Relaxed structures from a DFT study of Cr on In's site in InAl3As4 (P-43m)

They can include metastable forms and reference structures, such as a clean host or a free molecule. Learned potentials proposed many of the starting structures, and made any amorphous part.

A periodic cell (Al18As24CrIn5, charge +3), relaxed in r2SCAN:
48
Lattice="-5.7807 -5.7807 5.7807 -5.7807 5.7807 5.7807 -5.7807 0 -11.5614" pbc="T T T"
As -7.119 -1.325 -10.216
Al -8.679 0.081 -8.655
As -7.306 1.537 -7.247
Al -8.651 -2.889 -5.842
In -5.796 -0.007 -5.745
Al -8.673 2.908 -5.709
As -10.209 -4.403 -4.429
As -7.307 -1.543 -4.276
As -10.052 1.488 -4.278
Al -11.621 -2.891 -2.885
Al -8.658 -0.025 -2.885
Al -2.903 -0.04 -2.885
Al -11.478 2.901 -2.893
Al -5.786 2.871 -2.888
As -7.296 -4.282 -1.538
As -10.032 -1.561 -1.54
As -4.3 -1.488 -1.492
As -13.036 1.536 -1.54
As -7.293 1.496 -1.501
As -10.056 4.312 -1.496
Al -8.672 -2.935 -0.001
In -11.513 -0.011 -0.047
In -5.821 -0.015 0.034
Al -8.667 2.884 -0.002
As -10.044 -4.284 1.534
As -7.304 -1.559 1.533
As -13.032 -1.478 1.485
As -10.045 1.497 1.495
As -4.312 1.536 1.537
As -7.281 4.319 1.486
Al -5.72 -2.892 2.878
Al -14.437 -0.039 2.876
Al -8.682 -0.027 2.877
Al -11.56 2.871 2.876
Al -5.862 2.906 2.885
As -10.03 -1.55 4.265
As -4.249 -1.499 4.25
As -7.288 1.489 4.272
As -7.136 -4.408 4.436
In -11.537 -0.009 5.731
Al -8.664 2.903 5.708
Cr -5.779 -5.762 5.78
Al -8.691 -2.888 5.841
In -5.775 0.002 5.771
As -10.038 1.533 7.247
As -7.307 -1.487 7.303
Al -8.658 0.08 8.646
As -10.228 -1.324 10.214

A periodic cell (Al18As24CrIn5, charge +3, atomic moments summing to 2.1 μB), relaxed in r2SCAN:
48
Lattice="-5.7807 -5.7807 5.7807 -5.7807 5.7807 5.7807 -5.7807 0 -11.5614" pbc="T T T"
As -7.321 1.556 -7.281
Al -8.687 -2.901 -5.821
In -5.803 -0.009 -5.775
Al -8.693 2.916 -5.738
As -10.154 -4.36 -4.387
As -7.304 -1.532 -4.288
As -10.044 1.494 -4.27
Al -11.598 -2.913 -2.927
Al -14.46 0.003 -2.877
Al -8.669 -0.04 -2.893
Al -2.876 -0.006 -2.868
Al -11.511 2.917 -2.924
Al -5.775 2.882 -2.883
As -7.29 -4.283 -1.525
As -10.051 -1.556 -1.537
As -4.287 -1.493 -1.509
As -7.303 1.505 -1.504
As -13.049 1.558 -1.542
As -10.056 4.31 -1.508
As -15.938 -1.387 -1.399
Al -8.673 -2.929 -0.002
In -11.534 -0.025 -0.031
In -5.797 -0.023 0.023
Al -8.671 2.904 0.001
As -1.407 -1.389 1.399
As -10.054 -4.282 1.523
As -7.29 -1.553 1.523
As -13.048 -1.488 1.504
As -10.042 1.507 1.505
As -4.292 1.56 1.534
As -7.284 4.314 1.498
Al -5.743 -2.913 2.915
Al -14.461 -0.006 2.861
Al -8.671 -0.039 2.886
Al -2.88 0.006 2.871
Al -11.574 2.882 2.881
Al -5.828 2.924 2.916
As -10.028 -1.537 4.28
As -4.257 -1.484 4.257
As -7.293 1.496 4.262
As -7.185 -4.36 4.381
Al -8.645 2.909 5.733
Cr -5.783 -5.769 5.782
Al -8.646 -2.901 5.815
In -11.533 -0.013 5.761
In -5.776 -0.002 5.773
As -7.298 -1.476 7.295
As -10.018 1.552 7.278

A periodic cell (Al18As24CrIn5, charge +1, atomic moments summing to 2.1 μB), relaxed in r2SCAN:
48
Lattice="-5.7807 -5.7807 5.7807 -5.7807 5.7807 5.7807 -5.7807 0 -11.5614" pbc="T T T"
Al -8.658 0.043 -8.676
As -7.302 1.531 -7.261
Al -8.676 -2.896 -5.824
In -5.788 -0.003 -5.764
Al -8.688 2.92 -5.744
As -10.151 -4.364 -4.377
As -13.08 -1.484 -4.26
As -7.307 -1.53 -4.285
As -10.048 1.496 -4.274
Al -11.597 -2.901 -2.904
Al -8.664 -0.014 -2.889
Al -2.881 -0.026 -2.877
Al -11.519 2.92 -2.915
Al -5.775 2.877 -2.884
As -7.297 -4.285 -1.529
As -10.048 -1.541 -1.533
As -4.297 -1.5 -1.508
As -13.05 1.534 -1.54
As -7.283 1.492 -1.499
As -10.053 4.289 -1.497
As -15.932 -1.394 -1.407
Al -8.669 -2.913 -0.004
In -11.547 -0.004 -0.04
In -5.787 -0.004 0.03
Al -8.668 2.884 -0.004
As -1.417 -1.4 1.409
As -10.04 -4.284 1.523
As -13.04 -1.496 1.499
As -7.288 -1.539 1.523
As -10.054 1.493 1.493
As -4.292 1.536 1.537
As -7.285 4.292 1.488
Al -5.745 -2.902 2.896
Al -14.457 -0.025 2.87
Al -8.673 -0.014 2.881
Al -11.566 2.877 2.874
Al -5.823 2.923 2.91
As -10.028 -1.535 4.273
As -4.258 -1.491 4.254
As -7.292 1.497 4.269
As -7.192 -4.363 4.372
Al -8.653 2.918 5.739
Cr -5.786 -5.767 5.784
Al -8.662 -2.896 5.82
In -11.545 -0.007 5.752
In -5.777 0.009 5.776
As -10.041 1.528 7.258
Al -8.684 0.043 8.671

A periodic cell (Al18As24CrIn5, charge -1, atomic moments summing to 3.2 μB), relaxed in r2SCAN:
48
Lattice="-5.7807 -5.7807 5.7807 -5.7807 5.7807 5.7807 -5.7807 0 -11.5614" pbc="T T T"
As -7.318 1.522 -7.283
Al -8.705 -2.955 -5.767
In -5.811 -0.002 -5.802
Al -8.699 2.958 -5.809
As -10.083 -4.395 -4.301
As -7.306 -1.521 -4.289
As -10.065 1.54 -4.29
Al -11.542 -2.952 -2.928
Al -5.787 -2.886 -2.89
Al -14.427 -0.018 -2.912
Al -8.682 0.012 -2.913
Al -2.901 0.016 -2.91
Al -11.585 2.954 -2.923
As -7.264 -4.275 -1.483
As -10.054 -1.517 -1.533
As -4.281 -1.494 -1.517
As -13.053 1.516 -1.532
As -7.284 1.499 -1.509
As -10.049 4.281 -1.501
Al -8.669 -2.881 -0.002
In -11.557 -0.001 -0.026
In -5.779 -0.002 0.017
Al -8.67 2.89 -0.003
As -10.076 -4.275 1.478
As -13.057 -1.491 1.508
As -7.283 -1.515 1.527
As -1.477 -1.377 1.476
As -10.055 1.499 1.504
As -4.288 1.516 1.527
As -7.288 4.284 1.492
Al -5.798 -2.955 2.921
Al -11.556 -2.886 2.883
Al -14.438 0.017 2.903
Al -8.657 0.012 2.908
Al -2.913 -0.018 2.907
Al -5.757 2.954 2.915
As -7.259 -4.398 4.299
As -10.03 -1.525 4.281
As -4.292 -1.537 4.289
As -7.276 1.541 4.286
Cr -5.779 -5.779 5.779
Al -8.634 -2.955 5.762
In -11.525 -0.003 5.789
In -5.778 0.002 5.775
Al -8.642 2.959 5.803
As -7.265 -1.531 7.265
As -10.022 1.52 7.277
As -10.084 -1.38 10.08

A periodic cell (Al18As24CrIn5, charge -3), relaxed in r2SCAN with forces of up to 0.10 eV/Å left:
48
Lattice="-5.7807 -5.7807 5.7807 -5.7807 5.7807 5.7807 -5.7807 0 -11.5614" pbc="T T T"
As -10.041 -1.513 -7.298
As -7.29 1.52 -7.308
Al -8.729 -2.957 -5.767
In -5.775 0.02 -5.79
Al -8.683 2.943 -5.836
As -10.196 -4.444 -4.456
As -7.31 -1.492 -4.307
As -10.044 1.539 -4.296
Al -11.528 -2.969 -2.985
Al -5.791 -2.842 -2.902
Al -14.457 -0.001 -2.869
Al -8.666 0.025 -2.903
Al -11.585 2.946 -2.944
Al -2.846 0.055 -2.833
As -7.293 -4.254 -1.528
As -10.057 -1.513 -1.547
As -4.279 -1.49 -1.505
As -13.058 1.537 -1.536
As -7.269 1.53 -1.511
As -10.042 4.301 -1.531
As -15.898 -1.353 -1.422
Al -8.657 -2.837 -0.01
In -11.549 0.013 -0.046
In -5.772 0.015 0.023
Al -8.662 2.933 -0.008
As -1.437 -1.365 1.414
As -10.028 -4.251 1.506
As -13.044 -1.487 1.488
As -7.26 -1.508 1.529
As -10.056 1.529 1.493
As -4.272 1.538 1.521
As -7.286 4.307 1.512
Al -14.48 0.051 2.815
Al -11.536 -2.845 2.881
Al -8.658 0.025 2.884
Al -2.868 0.004 2.852
Al -5.742 2.952 2.931
Al -5.793 -2.971 2.966
As -10.012 -1.5 4.282
As -7.288 1.541 4.282
As -7.123 -4.445 4.435
Al -8.592 -2.958 5.747
In -11.544 0.015 5.765
In -5.77 0 5.766
Al -8.648 2.94 5.82
Cr -5.781 5.687 5.781
As -7.277 -1.508 7.275
As -10.036 1.514 7.292

A periodic cell (Al18As24CrIn5, charge -3, atomic moments summing to 3.5 μB), relaxed in r2SCAN:
48
Lattice="-5.7807 -5.7807 5.7807 -5.7807 5.7807 5.7807 -5.7807 0 -11.5614" pbc="T T T"
As -10.046 -1.513 -7.294
As -7.291 1.505 -7.304
In -5.783 0.016 -5.806
Al -8.703 2.921 -5.831
Al -8.701 -2.916 -5.745
As -10.106 -4.318 -4.325
As -7.279 -1.494 -4.279
As -10.065 1.517 -4.287
As -13.005 4.325 -4.33
Al -11.53 -2.916 -2.924
Al -8.684 0.021 -2.906
Al -2.845 0.048 -2.859
Al -11.605 2.915 -2.916
Al -5.785 2.886 -2.902
As -7.286 -4.275 -1.5
As -10.057 -1.497 -1.507
As -4.251 -1.511 -1.513
As -13.082 1.501 -1.504
As -7.285 1.506 -1.503
As -10.053 4.271 -1.519
Al -8.669 -2.891 0
In -11.581 0.004 -0.006
In -5.753 0.006 -0.007
Al -8.672 2.886 -0.001
As -10.059 -4.274 1.5
As -13.086 -1.508 1.503
As -7.278 -1.492 1.499
As -10.061 1.506 1.504
As -4.257 1.502 1.498
As -7.284 4.272 1.51
Al -2.854 -0.057 2.85
Al -5.808 -2.916 2.914
Al -14.493 0.048 2.852
Al -8.656 0.022 2.899
Al -11.561 2.886 2.897
Al -5.735 2.916 2.91
As -7.229 -4.317 4.316
As -10.057 -1.499 4.268
As -7.275 1.518 4.28
As -4.34 4.327 4.329
Al -8.635 -2.916 5.739
Cr -5.783 -5.767 5.782
In -11.553 0.014 5.794
In -5.778 -0.032 5.775
Al -8.637 2.92 5.824
As -7.291 -1.509 7.288
As -10.048 1.504 7.296
Al -8.706 -0.058 8.707

A periodic cell (Al18As24CrIn5, charge -2, atomic moments summing to 3.7 μB), relaxed in r2SCAN:
48
Lattice="-5.7807 -5.7807 5.7807 -5.7807 5.7807 5.7807 -5.7807 0 -11.5614" pbc="T T T"
As -7.288 1.503 -7.302
Al -8.711 -2.921 -5.751
In -5.779 0.006 -5.805
Al -8.706 2.912 -5.833
As -10.109 -4.319 -4.326
As -7.281 -1.495 -4.284
As -10.061 1.513 -4.282
As -13.003 4.323 -4.334
Al -11.536 -2.921 -2.931
Al -5.78 -2.874 -2.884
Al -8.676 0.01 -2.9
Al -2.848 0.045 -2.86
Al -11.61 2.908 -2.92
As -7.284 -4.273 -1.501
As -10.062 -1.496 -1.508
As -4.249 -1.509 -1.51
As -13.083 1.501 -1.503
As -7.28 1.508 -1.505
As -10.055 4.27 -1.524
Al -8.669 -2.872 -0.002
In -11.582 0 -0.006
In -5.754 0 -0.006
Al -8.67 2.906 -0.002
As -10.056 -4.272 1.496
As -13.087 -1.505 1.5
As -7.274 -1.491 1.501
As -10.061 1.509 1.501
As -4.258 1.502 1.498
As -7.284 4.272 1.516
Al -2.851 -0.046 2.849
Al -11.563 -2.875 2.877
Al -5.805 -2.921 2.924
Al -14.49 0.044 2.853
Al -8.663 0.01 2.895
Al -5.731 2.909 2.915
As -7.23 -4.319 4.32
As -10.057 -1.5 4.276
As -4.267 -1.509 4.267
As -7.281 1.515 4.277
As -4.337 4.322 4.329
Al -8.628 -2.921 5.747
Cr -5.779 -5.77 5.778
In -11.558 0.004 5.794
In -5.779 -0.018 5.775
Al -8.635 2.912 5.83
As -7.289 -1.505 7.287
As -10.053 1.502 7.296
Al -8.709 -0.045 8.707

A periodic cell (Al18As24CrIn5, atomic moments summing to 2.7 μB), relaxed in r2SCAN:
48
Lattice="-5.7807 -5.7807 5.7807 -5.7807 5.7807 5.7807 -5.7807 0 -11.5614" pbc="T T T"
As -7.289 1.512 -7.282
Al -8.683 -2.919 -5.809
In -5.779 -0.004 -5.781
Al -8.661 2.932 -5.794
As -10.138 -4.383 -4.406
As -7.305 -1.52 -4.296
As -10.048 1.533 -4.296
Al -11.565 -2.938 -2.942
Al -14.415 0.017 -2.919
Al -8.674 0.005 -2.908
Al -2.88 -0.003 -2.851
Al -11.552 2.954 -2.939
As -7.299 -4.281 -1.528
As -10.047 -1.539 -1.547
As -4.304 -1.502 -1.503
As -15.825 -1.383 -1.472
As -13.039 1.538 -1.55
As -7.284 1.496 -1.499
As -10.042 4.29 -1.515
In -11.546 -0.001 -0.051
Al -8.67 -2.899 -0.003
In -5.789 -0.002 0.039
Al -8.668 2.894 -0.002
As -10.043 -4.283 1.521
As -13.034 -1.497 1.494
As -7.289 -1.536 1.539
As -1.512 -1.375 1.467
As -10.054 1.496 1.493
As -4.303 1.537 1.545
As -7.293 4.296 1.507
Al -14.461 -0.004 2.844
Al -11.551 -2.892 2.897
Al -5.778 -2.94 2.937
Al -8.665 0.006 2.901
Al -2.925 0.018 2.916
Al -11.571 2.887 2.876
Al -5.789 2.953 2.932
As -10.033 -1.521 4.286
As -4.288 -1.509 4.282
As -7.292 1.533 4.292
As -7.211 -4.381 4.406
Al -8.66 -2.916 5.804
In -11.556 -0.001 5.769
In -5.778 0.014 5.776
Al -8.675 2.934 5.79
Cr -5.779 5.684 5.774
As -7.271 -1.504 7.272
As -10.05 1.513 7.279

A periodic cell (Al36As48CrIn11, charge +1, atomic moments summing to 2.1 μB), relaxed in r2SCAN:
96
Lattice="5.7807 11.5614 5.7807 5.7807 5.7807 -11.5614 -5.7807 11.5614 -5.7807" pbc="T T T"
Cr 0.004 17.33 -17.325
As 1.411 18.766 -15.928
Al 0.025 14.471 -14.463
Al 2.876 17.323 -14.462
Al 2.897 11.552 -14.442
As 4.265 13.085 -13.074
As 1.5 15.847 -13.056
As 4.255 18.853 -13.084
As 4.261 24.626 -13.077
In 0 11.584 -11.554
In 5.777 11.589 -11.563
Al 2.892 14.46 -11.555
In -0.003 17.359 -11.555
In 5.78 17.353 -11.56
Al 2.886 20.23 -11.562
In 5.778 23.131 -11.562
Al 2.906 8.664 -11.525
As 4.276 10.079 -10.056
As -1.505 15.846 -10.057
As 4.274 15.85 -10.056
As 4.281 21.616 -10.062
As 1.508 13.083 -10.047
As 7.29 13.08 -10.049
As 1.508 18.855 -10.047
As 7.305 18.854 -10.032
As 7.292 24.623 -10.046
Al 2.894 5.82 -8.682
Al -0.016 8.692 -8.659
Al 5.748 8.663 -8.687
Al -2.907 11.602 -8.662
Al 2.884 11.569 -8.665
Al 8.659 11.55 -8.68
Al 0.003 14.471 -8.668
Al 5.776 14.461 -8.675
Al 2.887 17.346 -8.662
Al 8.687 17.325 -8.652
Al 5.783 20.234 -8.663
Al 2.897 23.123 -8.68
As 4.264 7.301 -7.281
As 7.277 10.036 -7.305
As 1.502 10.065 -7.284
As -1.504 13.082 -7.293
As 4.266 13.086 -7.292
As 1.5 15.853 -7.269
As 7.273 15.85 -7.283
As 4.258 18.869 -7.284
As 1.503 21.634 -7.287
As 7.3 21.602 -7.267
As 4.276 24.65 -7.31
As 10.161 18.755 -7.177
Al 2.899 2.911 -5.792
In 0.003 5.803 -5.777
Al -2.907 8.692 -5.751
Al 2.89 8.69 -5.773
In 0.005 11.579 -5.781
In 5.785 11.577 -5.801
Al -2.91 14.445 -5.809
Al 2.888 14.463 -5.772
Al 8.679 14.472 -5.809
In -0.021 17.359 -5.772
In 5.767 17.363 -5.781
Al 2.873 20.245 -5.773
As 10.133 15.931 -4.356
As 1.511 7.301 -4.269
As -1.497 10.067 -4.278
As 4.289 10.073 -4.279
As 1.511 13.075 -4.269
As 7.308 13.087 -4.284
As -1.527 15.818 -4.281
As 4.271 15.855 -4.274
As 7.269 18.867 -4.266
As 4.25 21.638 -4.264
As 1.493 18.869 -4.247
Al 0.033 2.883 -2.871
Al 2.894 5.788 -2.893
Al 0.002 8.68 -2.886
Al 5.785 8.681 -2.89
Al 2.895 11.565 -2.89
Al -0.004 14.449 -2.892
Al 5.783 14.464 -2.903
Al 2.879 17.343 -2.879
Al -0.032 20.256 -2.875
As 1.503 4.297 -1.502
As 4.266 7.305 -1.511
As 1.504 10.068 -1.504
As 4.273 13.087 -1.518
As 1.498 15.834 -1.497
As 7.293 15.856 -1.526
As 4.247 18.87 -1.5
As 1.417 21.717 -1.418
Al 2.884 8.68 -0.001
In 5.777 11.581 -0.01
Al 2.894 14.452 0.007
As 4.275 10.069 1.495
As 7.291 13.086 1.492
As 4.291 15.819 1.523

A periodic cell (Al36As48CrIn11, charge -1, atomic moments summing to 3.2 μB), relaxed in r2SCAN:
96
Lattice="5.7807 11.5614 5.7807 5.7807 5.7807 -11.5614 -5.7807 11.5614 -5.7807" pbc="T T T"
As 1.468 18.72 -15.863
As 1.507 15.833 -13.06
Al 2.888 14.445 -11.559
In 0 17.35 -11.57
Al 2.896 20.236 -11.561
As 4.281 10.022 -10.065
As -1.497 15.829 -10.064
As 4.28 15.832 -10.059
As 1.513 18.85 -10.051
As 4.281 21.632 -10.063
As 1.516 13.055 -10.049
Al 5.809 8.609 -8.705
Al 2.898 11.527 -8.676
Al 0.005 14.444 -8.667
Al 5.785 14.447 -8.667
Al 2.893 17.332 -8.669
Al 0 20.226 -8.667
Al 5.785 20.24 -8.677
Al 2.89 23.126 -8.67
Al 5.752 26.07 -8.704
As 4.263 7.292 -7.29
As 1.497 10.048 -7.277
As 7.282 10.042 -7.298
As -1.513 13.071 -7.297
As 4.269 13.059 -7.296
As 1.502 15.838 -7.276
As 7.283 15.838 -7.287
As 10.078 18.744 -7.258
As 4.27 18.855 -7.298
As 1.501 21.619 -7.283
As 7.295 21.611 -7.285
As 4.273 24.649 -7.306
Al 2.893 8.664 -5.772
In -0.009 11.569 -5.78
In 5.799 11.57 -5.785
Al 2.893 14.445 -5.779
In -0.007 17.348 -5.763
Cr 11.557 17.344 -5.782
In 5.787 17.352 -5.784
Al 2.892 20.231 -5.778
Al 8.7 20.177 -5.815
In 5.784 23.135 -5.803
Al -2.93 14.386 -5.749
Al 8.711 14.518 -5.749
As 1.511 7.275 -4.262
As -1.5 10.052 -4.275
As 4.285 10.06 -4.279
As 1.508 13.069 -4.267
As 7.305 13.088 -4.279
As -1.52 15.82 -4.279
As 4.279 15.839 -4.281
As 10.092 15.96 -4.296
As 1.501 18.865 -4.258
As 7.29 18.852 -4.272
As 4.289 21.622 -4.294
Al 2.884 5.745 -2.881
Al 0 8.665 -2.891
Al -2.888 11.56 -2.887
Al 2.891 11.552 -2.887
Al -0.002 14.455 -2.884
Al 5.783 14.452 -2.888
Al -2.881 17.341 -2.879
Al 2.891 17.345 -2.89
Al 8.662 17.329 -2.886
Al 5.777 20.228 -2.899
Al 0.032 20.296 -2.852
Al 2.891 23.105 -2.897
As 1.495 4.239 -1.498
As -1.511 7.282 -1.509
As 4.264 7.278 -1.51
As 1.503 10.05 -1.5
As -1.506 13.07 -1.504
As 4.263 13.075 -1.51
As 7.268 15.84 -1.491
As 1.499 15.851 -1.5
As -1.51 18.884 -1.51
As 4.256 18.866 -1.507
As 1.481 21.733 -1.468
In -0.003 5.761 -0.002
Al 2.894 8.666 0.006
In 0 11.569 0
In 5.777 11.571 0.006
Al 8.661 14.447 -0.001
Al 2.883 14.459 0.006
In -0.001 17.378 -0.001
In 5.759 17.353 0.005
Al 2.857 20.288 -0.029
As 1.506 7.276 1.506
As 4.275 10.057 1.502
As 1.502 13.069 1.503
As 7.288 13.069 1.511
As 4.276 15.829 1.516
As 1.506 18.88 1.506
Al 2.892 11.57 2.892
Al 5.744 14.394 2.923
Al 2.878 17.343 2.88

A periodic cell (Al36As48CrIn11, charge -2, atomic moments summing to 3.6 μB), relaxed in r2SCAN:
96
Lattice="5.7807 11.5614 5.7807 5.7807 5.7807 -11.5614 -5.7807 11.5614 -5.7807" pbc="T T T"
Cr 0.002 17.345 -17.334
As 1.454 18.798 -15.886
As 1.5 15.837 -13.081
Al 2.881 14.455 -11.57
In -0.001 17.349 -11.582
Al 2.894 20.238 -11.567
As 4.28 10.04 -10.06
As 1.509 13.065 -10.052
As -1.501 15.837 -10.066
As 4.284 15.833 -10.064
As 1.512 18.848 -10.055
As 4.278 21.624 -10.057
Al 5.821 8.63 -8.709
Al 2.897 11.542 -8.679
Al -0.01 14.439 -8.667
Al 5.795 14.458 -8.662
Al 2.894 17.331 -8.674
Al 0.001 20.229 -8.668
Al 5.793 20.237 -8.675
Al 2.887 23.12 -8.66
Al 5.738 26.048 -8.709
As 4.267 7.289 -7.31
As 1.496 10.056 -7.281
As 7.279 10.058 -7.286
As -1.531 13.07 -7.293
As 4.271 13.068 -7.294
As 1.5 15.834 -7.286
As 7.301 15.836 -7.279
As 4.276 18.848 -7.298
As 1.502 21.61 -7.275
As 7.291 21.615 -7.279
As 4.267 24.635 -7.288
Al 2.893 8.658 -5.789
In -0.022 11.569 -5.782
In 5.789 11.569 -5.776
Al 2.892 14.448 -5.779
In 5.8 17.348 -5.782
In 0.003 17.35 -5.772
Al 2.903 20.225 -5.772
Al 8.713 20.188 -5.819
In 5.775 23.123 -5.79
Al -2.931 14.41 -5.738
Al 8.712 14.488 -5.734
As 1.507 7.285 -4.27
As -1.52 10.057 -4.281
As 4.275 10.053 -4.281
As 1.505 13.068 -4.268
As 7.289 13.069 -4.267
As -1.506 15.839 -4.283
As 4.287 15.83 -4.28
As 10.111 15.889 -4.329
As 1.512 18.85 -4.271
As 7.311 18.842 -4.273
As 4.284 21.617 -4.275
Al 2.881 5.761 -2.884
Al -0.011 8.675 -2.898
Al -2.935 11.594 -2.933
Al 2.886 11.55 -2.886
Al 5.788 14.445 -2.877
Al -0.007 14.458 -2.885
Al -2.875 17.34 -2.874
Al 2.9 17.339 -2.894
Al 8.709 17.288 -2.927
Al 5.788 20.216 -2.905
Al 2.852 23.069 -2.851
Al 0.045 20.27 -2.848
As 1.501 4.259 -1.5
As -1.514 7.284 -1.513
As 4.266 7.287 -1.509
As 1.497 10.052 -1.496
As -1.518 13.067 -1.517
As 4.262 13.068 -1.504
As 1.504 15.842 -1.503
As 7.286 15.836 -1.495
As -1.508 18.871 -1.507
As 4.272 18.855 -1.512
As 1.448 21.672 -1.448
In -0.001 5.772 0
Al 2.899 8.678 0.016
In 0 11.588 0.001
In 5.779 11.567 0.018
Al 8.655 14.434 0.01
Al 2.886 14.457 0.014
In 5.77 17.343 -0.006
In -0.002 17.366 -0.002
Al 2.85 20.269 -0.042
As 1.511 7.281 1.511
As 4.282 10.056 1.52
As 1.518 13.059 1.519
As 7.287 13.061 1.531
As 4.282 15.836 1.51
As 1.504 18.866 1.505
Al 2.939 11.593 2.939
Al 5.741 14.408 2.933
Al 2.875 17.337 2.876
As 4.331 13.014 4.331

A periodic cell (Al36As48CrIn11, atomic moments summing to 2.7 μB), relaxed in r2SCAN:
96
Lattice="5.7807 11.5614 5.7807 5.7807 5.7807 -11.5614 -5.7807 11.5614 -5.7807" pbc="T T T"
Al 0.023 14.486 -14.466
Al 2.892 11.56 -14.444
As 4.262 24.639 -13.074
As 1.514 15.844 -13.05
Cr 5.737 5.873 -11.59
In -0.026 11.595 -11.552
In 5.781 11.581 -11.558
In -0.001 17.359 -11.564
Al 2.884 20.24 -11.567
In 5.781 23.149 -11.558
Al 2.894 14.46 -11.548
As 4.277 10.057 -10.07
As -1.501 15.851 -10.054
As 4.278 15.856 -10.052
As 1.504 18.862 -10.052
As 7.272 18.874 -10.064
As 4.267 21.637 -10.066
As 1.507 13.079 -10.043
As 7.29 13.082 -10.048
Al 2.926 5.805 -8.713
Al 5.783 8.637 -8.715
Al -0.005 8.69 -8.666
Al 2.896 11.56 -8.673
Al 8.665 11.557 -8.675
Al 0.003 14.471 -8.662
Al 5.784 14.47 -8.667
Al 2.885 17.353 -8.665
Al 8.657 17.377 -8.679
Al 5.769 20.254 -8.672
Al 2.89 23.144 -8.677
Al -2.93 11.586 -8.624
As 4.274 7.303 -7.294
As 7.277 10.038 -7.315
As 1.506 10.069 -7.281
As -1.505 13.085 -7.281
As 4.27 13.085 -7.293
As 1.5 15.86 -7.266
As 7.284 15.867 -7.288
As 10.065 18.814 -7.272
As 4.256 18.878 -7.283
As 1.501 21.645 -7.283
As 7.27 21.632 -7.272
As 4.273 24.667 -7.306
Al 2.892 2.911 -5.783
In 0.015 5.803 -5.794
Al -2.896 8.702 -5.756
Al 2.898 8.687 -5.778
In 0.003 11.578 -5.774
In 5.797 11.58 -5.802
Al -2.927 14.421 -5.775
Al 2.892 14.467 -5.774
Al 8.707 14.507 -5.792
In -0.014 17.366 -5.756
In 5.771 17.369 -5.787
Al 8.673 20.234 -5.8
Al 2.873 20.256 -5.766
As 10.185 15.927 -4.354
As 1.523 7.295 -4.268
As -1.482 10.062 -4.263
As 4.292 10.078 -4.282
As -4.321 12.935 -4.326
As 1.513 13.08 -4.267
As 7.309 13.104 -4.295
As -1.528 15.823 -4.28
As 4.273 15.862 -4.275
As 7.282 18.871 -4.281
As 1.486 18.891 -4.238
As 4.244 21.645 -4.247
Al 2.893 5.78 -2.876
Al 0.019 8.678 -2.88
Al 5.784 8.689 -2.886
Al -2.883 11.551 -2.884
Al 2.901 11.57 -2.888
Al -0.002 14.46 -2.889
Al 5.789 14.471 -2.903
Al 2.886 17.362 -2.882
Al -0.012 20.292 -2.837
As 1.493 4.277 -1.497
As -1.508 7.302 -1.506
As 4.271 7.306 -1.501
As 1.515 10.072 -1.495
As -1.516 13.081 -1.514
As 4.278 13.094 -1.513
As 1.498 15.856 -1.505
As 7.309 15.86 -1.536
As 4.263 18.88 -1.5
As 1.419 21.721 -1.352
Al 2.898 8.689 0.015
In -0.006 11.583 -0.007
In 5.777 11.588 0.005
Al 2.888 14.471 -0.001
As 4.274 10.087 1.515
As 7.282 13.092 1.513
As 4.287 15.85 1.499
As 1.519 18.853 1.519
Al 5.758 14.454 2.902

A periodic cell (Al18As24CrIn5, charge +1, net moment 2 μB), relaxed in HSE06:
48
Lattice="-5.7807 -5.7807 5.7807 -5.7807 5.7807 5.7807 -5.7807 0 -11.5614" pbc="T T T"
Al -8.658 0.045 -8.675
As -7.301 1.533 -7.263
Cr -11.565 -5.77 -5.776
Al -8.678 -2.896 -5.825
In -5.789 -0.002 -5.767
Al -8.688 2.92 -5.744
As -10.141 -4.351 -4.364
As -7.307 -1.532 -4.286
As -10.047 1.497 -4.274
Al -11.598 -2.898 -2.904
Al -8.665 -0.015 -2.891
Al -2.88 -0.025 -2.878
Al -11.519 2.921 -2.918
Al -5.774 2.876 -2.882
As -7.3 -4.286 -1.532
As -10.048 -1.541 -1.53
As -4.295 -1.503 -1.511
As -13.049 1.536 -1.54
As -7.286 1.493 -1.501
As -10.053 4.288 -1.498
As -15.919 -1.403 -1.418
Al -8.668 -2.913 -0.002
In -11.55 -0.004 -0.037
In -5.784 -0.002 0.025
Al -8.669 2.885 -0.003
As -1.431 -1.41 1.42
As -10.041 -4.286 1.522
As -13.041 -1.501 1.502
As -7.285 -1.537 1.521
As -10.053 1.493 1.494
As -4.291 1.537 1.536
As -7.284 4.29 1.49
Al -5.745 -2.9 2.896
Al -14.458 -0.027 2.869
Al -8.673 -0.015 2.883
Al -11.566 2.876 2.874
Al -5.821 2.923 2.911
As -10.031 -1.534 4.278
As -4.259 -1.489 4.254
As -7.292 1.496 4.267
As -7.199 -4.354 4.362
Al -8.653 2.915 5.739
Al -8.66 -2.897 5.819
In -11.547 -0.003 5.755
In -5.778 0.006 5.776
As -7.301 -1.484 7.301
As -10.04 1.529 7.26
Al -8.682 0.045 8.671
